DFT results

[harmonic transition-state theory on rev-vdW-DF2] reaction Al(C2H5)(acac)* → Al(acac)* + C2H5* on Al/Cu-terminated θ-CuAl2(101), acac: acetylacetonate (remark: this method missed its lab check on barriers): lg(k_fwd/s⁻¹) at 200 °C = 3.5, lg(k_fwd/s⁻¹) at 300 °C = 5.1, lg(k_fwd/s⁻¹) at 400 °C = 6.3, log10 kb (s⁻¹ per site, unit coverages) at 300 °C = 10.1
[harmonic transition-state theory on rev-vdW-DF2] surface reaction CHNH_ads → CH_ads + NH_ads on NiAl(100), Al termination (remark: this method missed its lab check on barriers): lg(k_fwd/s⁻¹) at 200 °C = 2.3, lg(k_fwd/s⁻¹) at 300 °C = 4.3, lg(k_fwd/s⁻¹) at 400 °C = 5.8, log10 kb (s⁻¹ per site, unit coverages) at 300 °C = 2.2
[harmonic transition-state theory on RPBE//rev-vdW-DF2] SiH2Cl2* → SiH2Cl* + Cl* on CsCl-type RuSi(110), Ru/Si termination, 6.2 CO per nm² precoverage, 0.97 nm² surface supercell (remark: the reactant is unbound in this method, so this means little): lg(k_fwd/s⁻¹) at 200 °C = 1.8, lg(k_fwd/s⁻¹) at 300 °C = 3.7, lg(k_fwd/s⁻¹) at 400 °C = 5.0
[harmonic transition-state theory on rev-vdW-DF2] dissociation of adsorbed Si2H6 into 2 adsorbed SiH3 on Rh(211) at a Cl precoverage of 5.6 nm⁻², 1.07 nm² surface supercell (remark: this method missed its lab check on clean surfaces' barriers; an adsorbed state may be short-lived; only a state on top of the layer, and a chemisorbed one may have been missed; it may split as it lands; the path may rise further; only an estimate, as no saddle converged): lg(k_fwd/s⁻¹) at 200 °C = 11.6, lg(k_fwd/s⁻¹) at 300 °C = 11.4, lg(k_fwd/s⁻¹) at 400 °C = 11.3
[harmonic transition-state theory on rev-vdW-DF2] the reaction CO2* → CO* + O* on Al/Cu-terminated η2-CuAl(001) (axes b < c < a) (remark: this method missed its lab check on barriers): lg(k_fwd/s⁻¹) at 200 °C = 4.9, lg(k_fwd/s⁻¹) at 300 °C = 6.4, lg(k_fwd/s⁻¹) at 400 °C = 7.5, log10 kb (s⁻¹ per site, unit coverages) at 300 °C = 6.9, log10 of the reaction probability per gas-surface collision at 300 °C = 0.0
[harmonic transition-state theory on optB88-vdW//rev-vdW-DF2] HI* dissociation into H* and I* on CH2CHCHCH2-covered Mo(110) (CH2CHCHCH2 coverage 1.8 nm⁻²), 1.12 nm² surface supercell (remark: the same calculation in rev-vdW-DF2 missed its lab check on clean surfaces' barriers; the layer has a lower arrangement that the search missed; the saddle is mainly another motion than the bond's breaking): lg(k_fwd/s⁻¹) at 200 °C = 11.3, lg(k_fwd/s⁻¹) at 300 °C = 11.5, lg(k_fwd/s⁻¹) at 400 °C = 11.6, log10 kb (s⁻¹ per site, unit coverages) at 300 °C = -10.7
[harmonic transition-state theory on RPBE//rev-vdW-DF2] the reaction HCHO* → HCO* + H* on Ru(0001) precovered with 11.8 F per nm², 1.02 nm² cell (remark: the barrier may be far too high, as the path may not begin at the reactant's lowest pose): lg(k_fwd/s⁻¹) at 200 °C = 1.2, lg(k_fwd/s⁻¹) at 300 °C = 3.1, lg(k_fwd/s⁻¹) at 400 °C = 4.5, log10 kb (s⁻¹ per site, unit coverages) at 300 °C = 13.1
[harmonic transition-state theory on rev-vdW-DF2] elementary step Zr(CH3)2(ads) + H(ads) → Zr(CH3)(ads) + CH4(ads) on D023-ZrAl3(110) (Al termination) (remark: this method missed its lab check on barriers; the saddle is only one stage's, and another may be higher; DFT didn't follow the whole path): log10 of the forward rate constant in s⁻¹ at 200 °C, per site at unit coverages = 4.3, log10 of the forward rate constant in s⁻¹ at 300 °C, per site at unit coverages = 6.0, log10 of the forward rate constant in s⁻¹ at 400 °C, per site at unit coverages = 7.2, log10 kb (s⁻¹ per site, unit coverages) at 300 °C = 5.4